ThNi2Ge2 (I4/mmm, no. 139); r2SCAN; unscreened Drude plasma energy: 4.81 eV; minimum Drude plasma frequency over polarization directions: 4.24 eV; ħω of the lowest plasmon: 16.00 eV; αs (opaque sample): 49 %; luminous transmittance of a 10 nm thick film: 30 %; spectral width of the hyperbolic regime: 0.00 eV
MgZn14Ga (Amm2, no. 38); r2SCAN; unscreened Drude plasma energy: 7.55 eV; minimum Drude plasma frequency over polarization directions: 6.66 eV; ħω of the lowest plasmon: 12.74 eV; negative of the ratio of the real to the imaginary part of the permittivity at 633 nm: 0.82; αs (opaque sample): 19 %; luminous transmittance of a 10 nm thick film: 7 %
C7H8AgN5O3 (P-1, no. 2); r2SCAN+rVV10 shifted to the HSE06 gap; long-wavelength refractive index: 1.81; high-frequency dielectric constant: 3.29; n(589 nm): 1.86; Δn (long-wavelength limit): 0.333; 589 nm birefringence: 0.368; Abbe number Vd: 25
Y2Ni3IrSi4 (P-4m2, no. 115); r2SCAN; calculated band gap: 0.00 eV